DFT results

CuHg2GaS4 (I-4) / HSE06 hybrid DFT / harmonic average of the effective mass of holes over crystal directions 0.293 m_0
monoclinic BiLaNa2S4 (P2/m) / DFT (PBEsol) / harmonic average of the effective mass of holes over crystal directions 0.545 m_0 / polycrystalline shear modulus in the Voigt-Reuss-Hill approximation 24.75 GPa / isotropic Young's modulus in the Voigt–Reuss–Hill (VRH) scheme 62.12 GPa / Poisson's ratio νH in the Hill approximation 0.255 / vL (polycrystal) 4.094 km/s
tetragonal PtCa2H4 (I4/mmm) / DFT-LDA / harmonic average of the effective mass of holes over crystal directions 0.384 m_0
tetragonal NaBrF4 (I-4) / r2SCAN meta-GGA (remark: doubtful) / harmonic average of the effective mass of holes over crystal directions 6.057 m_0
Zr4S5Se3 (Pm) / vdW-DF-C09 / harmonic average of the effective mass of holes over crystal directions 0.692 m_0
triclinic AsSe5F (P1) / BEEF-vdW (remark: doubtful: it relaxed to a cell whose proportions differ from the given one's by over 8%) / harmonic average of the effective mass of holes over crystal directions 0.788 m_0
tetragonal HgMg4O5 (I4/m) / AM05 (remark: doubtful) / harmonic average of the effective mass of holes over crystal directions 1.836 m_0
rhombohedral ZnBa3O4 (R-3c) / r2SCAN meta-GGA / harmonic average of the effective mass of holes over crystal directions 1.083 m_0
CaSnP2 (I-42d) / DFT (PBEsol) / harmonic average of the effective mass of holes over crystal directions 0.384 m_0
GaVO4 (Cmcm) / SCAN+rVV10 / harmonic average of the effective mass of holes over crystal directions 1.745 m_0
orthorhombic In3ScO6 (Pmn21) / r2SCAN meta-GGA (remark: doubtful) / harmonic average of the effective mass of holes over crystal directions 4.454 m_0
orthorhombic B4N2PAs (Pmm2) / r2SCAN+rVV10 (remark: doubtful: the gap is so narrow that the bands may be inverted) / harmonic average of the effective mass of holes over crystal directions 0.263 m_0
Sb3InSe2S2Te2 (Cm) / rVV10 / harmonic average of the effective mass of holes over crystal directions 0.157 m_0
rhombohedral LaCaAsTe (R3m) / r2SCAN+D3(BJ) / harmonic average of the effective mass of holes over crystal directions 0.592 m_0
monoclinic ZrBa2Li2Se5 (C2/m) / DFT (PBEsol) / harmonic average of the effective mass of holes over crystal directions 0.480 m_0 / polycrystalline shear modulus in the Voigt-Reuss-Hill approximation 21.48 GPa / isotropic Young's modulus in the Voigt–Reuss–Hill (VRH) scheme 54.31 GPa / highest Γ-point phonon frequency of the simulation cell 409.5 cm-1 / Poisson's ratio νH in the Hill approximation 0.264 / vL (polycrystal) 3.641 km/s
Rb2Li2GeO4 (C2/m) / optB88-vdW / harmonic average of the effective mass of holes over crystal directions 2.080 m_0
monoclinic Zr3Se2SH3Cl3 (Cm) / r2SCAN+D3(BJ) (remark: doubtful) / harmonic average of the effective mass of holes over crystal directions 0.760 m_0
orthorhombic Na2Sr2AsPO8 (Amm2) / r2SCAN+D3(BJ) / harmonic average of the effective mass of holes over crystal directions 3.170 m_0
tetragonal Li2AgPS4 (I-42m) / r2SCAN meta-GGA / harmonic average of the effective mass of holes over crystal directions 1.054 m_0
Hf2TaIrO8 (Cmm2) / DFT-LDA / harmonic average of the effective mass of holes over crystal directions 1.701 m_0
rhombohedral Li2CsSbBr6 (R-3) / WC / harmonic average of the effective mass of holes over crystal directions 2.635 m_0
trigonal PtSnHfS6 (P3m1) / DFT (PBEsol) / harmonic average of the effective mass of holes over crystal directions 1.227 m_0
tetragonal Hf2N2S (I4/mmm) / DFT (PBEsol) / harmonic average of the effective mass of holes over crystal directions 0.649 m_0 / polycrystalline shear modulus in the Voigt-Reuss-Hill approximation 30.60 GPa / isotropic Young's modulus in the Voigt–Reuss–Hill (VRH) scheme 85.32 GPa / elastic modulus C11 171.8 GPa / elastic modulus C12 109.8 GPa
rhombohedral BiZn3Ca3P2H3 (R3) / r2SCAN+SOC / harmonic average of the effective mass of holes over crystal directions 0.336 m_0